Simulation summary

At the r2SCAN level, O5 Ti1 W1 (1 0 0) (Pmn21) (t_film = 9.5 Å) shows a surface energy of 0.8 J/m². At the PET-OMAD-S (machine-learned potential) level, the (100) surface of TiTaGe2Si2 (C2) (4.3 Å film) shows a surface energy of 1.5 J/m². According to PBE, the (001) surface of MoP4 (C2/c) (5.5 Å film) has a surface energy of 1.0 J/m². According to PBE, C3 Hf4 N1 (11-20) (R-3m) (t_film = 4.9 Å) has a surface energy of 3.6 J/m². According to TPSS, Bi1 Cu1 O1 Se1 (1 0 0) (P4/nmm) (t_film = 9.7 Å) (remark: doubtful: it includes the strain energy of another functional's geometry) has a surface energy of 0.5 J/m². At the PBE level, yttrium nickel borocarbide (1 0 0) (I4/mmm) (t_film = 5.3 Å) (remark: doubtful: it includes the strain energy of another functional's geometry) shows a surface energy of 2.2 J/m². According to PBEsol, niobium hemicarbide (11-20) (P-3m1) (t_film = 4.7 Å) has a surface energy of 3.2 J/m². At the PBEsol+D3 level, the (010) surface of MgCd2ZnS4 (Cm) (4.0 Å film) (remark: doubtful: it includes the strain energy of another functional's geometry) shows a surface energy of 0.6 J/m². At the MACE-MPA-0+D3(BJ) (machine-learned potential) level, hexagonal trisodium antimonide (10-11) (t_film = 8.3 Å) shows a surface energy of 0.5 J/m². At the PET-OMat-S (machine-learned potential) level, hafnium monosilicide (10-10) (P63/mmc) (t_film = 9.7 Å) shows a surface energy of 1.3 J/m². According to PBEsol, CaF2-type cobalt disilicide (1 1 1) (t_film = 15.3 Å) (remark: doubtful: it includes the strain energy of another functional's geometry) has a surface energy of 1.7 J/m². According to revPBE+D3(BJ), the (010) surface of CuInSSe (Cc) (4.0 Å film) (remark: doubtful: it includes the strain energy of another functional's geometry) has a surface energy of 0.7 J/m².